DFT results

tetragonal Ca4CuGa [#97], neutral oxygen interstitial (O_i), 24-atom cell, from the pure elements
functional: PBEsol
ΔE_f: -5.19 eV

SrRh6Sn3As [P-6m2], neutral Sr interstitial, 33-atom cell, from the pure elements
functional: MS0
remark: doubtful: it includes the strain energy of another functional's geometry
ΔE_f: 5.11 eV

Nb4AlGeC2 [P-6m2], neutral Ar interstitial, 32-atom cell, from the pure elements
functional: BEEF-vdW
remark: doubtful: it includes the strain energy of another functional's geometry
ΔE_f: 7.88 eV

tetragonal Ca2RuNiGe2 [#115], neutral germanium-on-ruthenium antisite defect (GeRu), 24-atom cell, from the pure elements
functional: PET-MAD-S 1.6 (machine-learned potential)
ΔE_f: 0.77 eV

YZnPS, neutral phosphorus-on-sulfur antisite defect (PS) in a sheet, 32-atom cell, from the pure elements
functional: r2SCAN
ΔE_f: 3.40 eV

NiGe2 [Fm-3m], neutral Ge-on-Ni antisite, 24-atom cell, Ni-rich
functional: AM05
remark: doubtful: it includes the strain energy of another functional's geometry
ΔE_f: 2.54 eV

cubic Sc6In2N [#225], neutral krypton interstitial (Kr_i), 36-atom cell, from the pure elements
functional: PBEsol
ΔE_f: 5.50 eV

tetragonal Ba2ZnGa4Ge3 [#115], neutral gallium vacancy (VGa) (site 2 of 3), 30-atom cell, from the pure elements
functional: r2SCAN
ΔE_f: 0.06 eV

monoclinic Mg2Sc3GaO8 [#8], neutral magnesium vacancy (VMg) (site 2 of 2), 28-atom cell, from the pure elements
functional: SevenNet-l3i5 (machine-learned potential)
ΔE_f: 8.09 eV

Ba2Mg6Ge3 [P31m], neutral N interstitial, 33-atom cell, from the pure elements
functional: PBEsol
ΔE_f: -1.13 eV

triclinic In5Ga2AsSb6 [#1], neutral indium-on-gallium antisite defect (InGa) (next to 2 As and 2 Sb), 28-atom cell, from the pure elements
functional: r2SCAN
ΔE_f: -0.19 eV

cubic ordered Hf0.5Zr0.5V2 [#216], neutral hafnium vacancy (Vac_Hf), 24-atom cell, from the pure elements
functional: PET-MAD-S 1.6 (machine-learned potential)
ΔE_f: 3.79 eV

orthorhombic LaSc2BiO6 [#25], neutral fluorine interstitial (F_i), 30-atom cell, from the pure elements
functional: PBEsol
ΔE_f: -1.59 eV

Mg5VO6 [C2/m], neutral Mg vacancy (site 1 of 3), 36-atom cell, from the pure elements
functional: r2SCAN
remark: doubtful
ΔE_f: 2.12 eV

orthorhombic La3Ti4O12 [#38], neutral lanthanum vacancy (VLa) (site 1 of 3), 38-atom cell, from the pure elements
functional: r2SCAN+D3(BJ)
ΔE_f: 8.01 eV

tetragonal AgCuZn2 [#119], neutral zinc vacancy (VZn) (site 2 of 2), 36-atom cell, from the pure elements
functional: r2SCAN+D4
ΔE_f: 0.57 eV